NaAgTa2N4 in P1, under an applied pressure of 8 GPa by r2SCAN -> average electron effective mass 0.55 m0
Pu2InSi in P4/mmm by LDA (remark: not the ground state) -> cell volume per atom 20.9 Å³/atom